Computed values

Within HSE06, neutral interstitial Co in Zn<sub>2</sub>CoLa<sub>6</sub> (P-62m) (27 atoms/cell) is found to have a density of states N(E) averaged over approximately E<sub>F</sub> ± 0.4 eV of 0.852 states/eV per atom.

Ba3Ru2O7 (I4/mmm) was studied in GAM, where its density of states N(E) averaged over approximately E<sub>F</sub> ± 0.4 eV equals 0.327 states/eV per atom, its spin polarization near E<sub>F</sub> equals -50.41 % and its max. atomic spin moment m<sub>s</sub> equals 1.650 Bohr magnetons.

A neutral Cu vacancy in InCu<sub>2</sub>AuS<sub>4</sub> (I-42m) (32 atoms/cell) was studied in PBEsol (remark: doubtful: the average over energy may be far from the value at the Fermi level itself, and can even change the other way), where its density of states N(E) averaged over approximately E<sub>F</sub> ± 0.4 eV equals 0.593 states/eV per atom.

A Pd substitutional on Rh in AgRh<sub>2</sub>Sr<sub>6</sub> (P-31m) (doped with 25% palladium) was studied in PBEsol, where its density of states N(E) averaged over approximately E<sub>F</sub> ± 0.4 eV equals 0.572 states/eV per atom.

Within HSE06, GaTa<sub>2</sub>Hf<sub>2</sub>Si (C2) is found to have a density of states N(E) averaged over approximately E<sub>F</sub> ± 0.4 eV of 0.382 states/eV per atom and a mixing energy relative to HfTaGa and HfTaSi in the Ima2 structure of -1.790 meV atom⁻¹.

Au (gold) (Im-3m) was studied in LDA, where its density of states N(E) averaged over approximately E<sub>F</sub> ± 0.4 eV equals 0.280 states/eV per atom.

Within r2SCAN, NiIr<sub>3</sub> (P4/mmm) is found to have a density of states N(E) averaged over approximately E<sub>F</sub> ± 0.4 eV of 1.042 states/eV per atom.

BiCoS<sub>2</sub> (C2/m) was studied in r2SCAN, where its density of states N(E) averaged over approximately E<sub>F</sub> ± 0.4 eV equals 0.188 states/eV per atom, its VRH shear modulus G equals 30.73 GPa, its E<sub>VRH</sub> equals 83.10 GPa, its ν<sub>VRH</sub> equals 0.352, its polycrystalline longitudinal sound velocity equals 4.401 km/s and its transverse elastic wave velocity in the polycrystal equals 2.102 km/s.

Within EV93, a neutral In-on-Zr antisite defect (13-fold site) in In<sub>2</sub>PdPt<sub>2</sub>Zr<sub>3</sub>Mg (Cm) (27 atoms/cell) is found to have a density of states N(E) averaged over approximately E<sub>F</sub> ± 0.4 eV of 0.540 states/eV per atom.

Within r2SCAN, a Na substitutional on Ca in Pt<sub>4</sub>CaSi<sub>2</sub> (P4<sub>2</sub>/mnm) (1 out of 4) is found to have a density of states N(E) averaged over approximately E<sub>F</sub> ± 0.4 eV of 0.386 states/eV per atom.

InAuSc (P-62m) was studied in PBEsol, where its density of states N(E) averaged over approximately E<sub>F</sub> ± 0.4 eV equals 0.417 states/eV per atom.

A neutral Ne interstitial in WZrO<sub>4</sub> (I4<sub>1</sub>/amd) (24 atoms/cell) was studied in r2SCAN, where its density of states N(E) averaged over approximately E<sub>F</sub> ± 0.4 eV equals 0.613 states/eV per atom.

A neutral vanadium vacancy in Mo<sub>7</sub>V<sub>2</sub> (P-3m1) (36 atoms/cell) was studied in r2SCAN, where its density of states N(E) averaged over approximately E<sub>F</sub> ± 0.4 eV equals 0.640 states/eV per atom.

Within WC, Ni<sub>2</sub>Pd<sub>5</sub>Co<sub>3</sub> (P3m1) is found to have a density of states N(E) averaged over approximately E<sub>F</sub> ± 0.4 eV of 1.231 states/eV per atom, a spin polarization near E<sub>F</sub> of -59.58 % and a max. atomic spin moment m<sub>s</sub> of 1.966 Bohr magnetons.

ZrHfCN (I-4m2) was studied in AM05, where its density of states N(E) averaged over approximately E<sub>F</sub> ± 0.4 eV equals 0.239 states/eV per atom.

A Ga substitutional on Al (site 2 of 2) in Al<sub>3</sub>Fe<sub>4</sub>Ge (P4/mmm) (1 out of 12) was studied in r2SCAN (remark: doubtful: the cell isn't fully relaxed), where its density of states N(E) averaged over approximately E<sub>F</sub> ± 0.4 eV equals 0.710 states/eV per atom, its spin polarization near E<sub>F</sub> equals -22.29 %, its net spin magnetisation per cell equals 16.81 Bohr magnetons and its max. atomic spin moment m<sub>s</sub> equals 2.542 Bohr magnetons.

A Li substitutional on Zn in Zn<sub>2</sub>Pt<sub>9</sub>Nb (P4/mmm) (1 out of 4) was studied in r2SCAN, where its density of states N(E) averaged over approximately E<sub>F</sub> ± 0.4 eV equals 0.623 states/eV per atom.

A neutral Zr vacancy in ZnCo<sub>2</sub>Zr (Fm-3m) (32 atoms/cell) was studied in r2SCAN, where its density of states N(E) averaged over approximately E<sub>F</sub> ± 0.4 eV equals 0.627 states/eV per atom.

A neutral C interstitial in Ga<sub>2</sub>Ni<sub>9</sub>As (P4/mmm) (48 atoms/cell) was studied in PBEsol, where its density of states N(E) averaged over approximately E<sub>F</sub> ± 0.4 eV equals 0.769 states/eV per atom, its net spin magnetisation per cell equals 0.000 Bohr magnetons and its max. atomic spin moment m<sub>s</sub> equals 0.000 Bohr magnetons.

Within HSE12s, a neutral O interstitial in PtNb<sub>2</sub>Si<sub>2</sub> (C2/m) (30 atoms/cell) (remark: doubtful: the average over energy may be far from the value at the Fermi level itself, and can even change the other way) is found to have a density of states N(E) averaged over approximately E<sub>F</sub> ± 0.4 eV of 0.327 states/eV per atom.

A neutral Ti-on-Ga antisite defect in Ga<sub>2</sub>InTi<sub>5</sub> (I4/mcm) (32 atoms/cell) was studied in HSE06, where its density of states N(E) averaged over approximately E<sub>F</sub> ± 0.4 eV equals 0.749 states/eV per atom.

cubic perovskite SrFeO3 (Pm-3m) was studied in OFR2, where its density of states N(E) averaged over approximately E<sub>F</sub> ± 0.4 eV equals 0.240 states/eV per atom, its spin polarization near E<sub>F</sub> equals -33.04 % and its max. atomic spin moment m<sub>s</sub> equals 2.832 Bohr magnetons. In experiments on it, the ordered moment is 2.7 μB (cubic perovskite, for Fe, 77 K, stoichiometric, helical order).

Within HSE06, a Ge substitutional on Al (6-fold site) in Al<sub>3</sub>Cu<sub>2</sub> (P-3m1) (1 out of 18) is found to have a density of states N(E) averaged over approximately E<sub>F</sub> ± 0.4 eV of 0.228 states/eV per atom.

A Sc substitutional on Ta in D022 Pd<sub>3</sub>Ta (doped with 20% scandium) was studied in LDA, where its density of states N(E) averaged over approximately E<sub>F</sub> ± 0.4 eV equals 0.422 states/eV per atom.

Within r2SCAN, a Pt substitutional on Sn in D019 SnTi<sub>3</sub> (doped with 16.7% platinum) (remark: doubtful: the average over energy may be far from the value at the Fermi level itself, and can even change the other way) is found to have a density of states N(E) averaged over approximately E<sub>F</sub> ± 0.4 eV of 1.107 states/eV per atom.

Within HSE06, Sn<sub>2</sub>CuPd (P-3m1) is found to have a density of states N(E) averaged over approximately E<sub>F</sub> ± 0.4 eV of 0.278 states/eV per atom.

A neutral Te vacancy (site 3 of 4) in VMo<sub>2</sub>WTe<sub>8</sub> (Pmm2) (24 atoms/cell) was studied in r2SCAN (remark: doubtful: the cell, or its vacuum, may be too small for this result), where its density of states N(E) averaged over approximately E<sub>F</sub> ± 0.4 eV equals 0.290 states/eV per atom, its spin polarization near E<sub>F</sub> equals 6.81 %, its net spin magnetisation per cell equals 1.479 Bohr magnetons and its max. atomic spin moment m<sub>s</sub> equals 1.787 Bohr magnetons.

A neutral Y vacancy in YRh2Zn3 (P6/mmm) (36-atom cell) was studied in HSE06, where its density of states N(E) averaged over approximately E<sub>F</sub> ± 0.4 eV equals 0.377 states/eV per atom.

Within PBEsol, AgMg<sub>2</sub>Ca<sub>3</sub> (P4/mmm) is found to have a density of states N(E) averaged over approximately E<sub>F</sub> ± 0.4 eV of 0.778 states/eV per atom.

A neutral Co-on-Sb antisite defect in PdCoSb<sub>2</sub> (P-3m1) (36 atoms/cell) was studied in r2SCAN, where its density of states N(E) averaged over approximately E<sub>F</sub> ± 0.4 eV equals 0.539 states/eV per atom, its spin polarization near E<sub>F</sub> equals -0.39 %, its net spin magnetisation per cell equals 2.539 Bohr magnetons and its max. atomic spin moment m<sub>s</sub> equals 2.184 Bohr magnetons.

A neutral Ca vacancy (20-fold site) in Zn<sub>7</sub>Ag<sub>2</sub>Ca<sub>3</sub> (C2/m) (36 atoms/cell) was studied in N12, where its density of states N(E) averaged over approximately E<sub>F</sub> ± 0.4 eV equals 0.461 states/eV per atom.

Within PBEsol, Cu<sub>2</sub>PtCo<sub>2</sub> (C2/m) is found to have a density of states N(E) averaged over approximately E<sub>F</sub> ± 0.4 eV of 0.927 states/eV per atom, a spin polarization near E<sub>F</sub> of -52.94 % and a max. atomic spin moment m<sub>s</sub> of 1.661 Bohr magnetons.